Within r2SCAN+rVV10 on rescaled r2SCAN geometries, the bound P–vacancy pair, with the vacancy on the Ni site, in Ni3Si [Pm-3m] (P coordinated by 11 Ni and 1 Si, one Si displaced from its lattice site onto the Ni sublattice) (remark: not checked against measurements; the small cell strains the interstitial, raising its energy) is found to have a binding energy Eb between the vacancy and the P interstitial (zero-point vibrations omitted, positive if binding is favourable) of 4.33 eV and a trapping energy of interstitial phosphorus at the vacancy (positive if trapping is favourable, including r2SCAN zero-point energy) of 4.36 eV.